First-principles data

| Formula | Symmetry | Functional | Absorptive part ε2 of the interband dielectric function averaged from 800 to 2500 nm |
|---|---|---|---|
| ordered Pd₇Ga₀.₅Al₀.₅ | P4/mmm | r2SCAN meta-GGA | 49 |
| MnPt2Au | P4/mmm | r2SCAN meta-GGA | 24 |
| La-Au-Al compound La₂Au₃Al₆ | P6̄2m | r2SCAN meta-GGA | 34 |
| palladium copper boride (Pd₄Cu₂B) | C2/m | r2SCAN meta-GGA | 29 |
| Zr4InSiC2 | P-6m2 | r2SCAN meta-GGA | 29 |
| calcium ruthenium rhodium silicide (Ca₂RuRhSi₂) | P4̄m2 | r2SCAN meta-GGA | 19 |
| Ir-Cu compound IrCu₂ | C2/m | r2SCAN meta-GGA | 50 |
| Sc-Pd compound ScPd₅ | Cmmm | r2SCAN meta-GGA | 38 |
| Ti-Ni-Rh-Zn compound TiNiRh₄Zn₂ | P4/mmm | r2SCAN meta-GGA | 44 |
| zirconium palladium phosphide (Zr₅Pd₉P₇) | Amm2 | r2SCAN meta-GGA | 30 |
| ordered VW₂.₅Mo₀.₅ | Pbam | r2SCAN meta-GGA | 33 |
| Ir-Au-Zn compound IrAu₄Zn₅ | P4/mmm | r2SCAN meta-GGA | 41 |
| scandium hafnium antimonide (Sc₃HfSb₄) | Cmmm | r2SCAN+rVV10 | 11 |
| Ta-Pd-In compound TaPd₉In₂ | P4/mmm | r2SCAN meta-GGA | 35 |
| lanthanum bismuth sulfide (La₅BiS₄) | I4/mmm | r2SCAN+rVV10 | 8.5 |
| Ta4RuC2 | Cmcm | r2SCAN meta-GGA | 40 |